Computed values

r²SCAN with the coupling to phonons predicts that Ti2MoAl (space group Fm-3m) has an electronic specific heat coefficient γ calculated with r2SCAN of 10.88 mJ/(mol K²).